DFT results

We ran DFT-r2SCAN on Sb2Ga2S5Se (space group C2) and found that its V/N is 26.1 Å³ per atom.